When Te on the As site neighboring Be on the Ga site in cubic GaAs (charge state 0, C_3v symmetry) is calculated with PBEsol at r2SCAN's lattice, the average distance between the defect Be and its 3 neighbouring As atoms in a supercell of 64 lattice sites sampled at a single k-point is 2.257 Å.